Calculated properties

| crystal | case | theory | remark | core-level Ta 4f7/2 binding energy (from the Fermi level, calibrated to one measured line) [eV] |
|---|---|---|---|---|
| adsorbate-free cubic-phase TaN(100) with structural distortion | surface Ta atom (bonded to 5 N, and to F of the adsorbate; 0.5 Å below the adsorbate-free surface's top heavy atom; one of 3 alike) beside reacted hexafluorobutadiene (split into C4F2 (on N and Ta) and 4 × F (on Ta)), coverage 0.65 × 10¹⁴ cm⁻² | PBEsol ΔSCF on r2SCAN+rVV10 geometries | its lab check passed, but had no case like this; the thin slab distorts; the surface is metastable, as it has a lower form; the slab is probably too thin, so it may be 0.4 eV off; its calibration, in a metal, may not carry over; other products may be lower | 24.02 |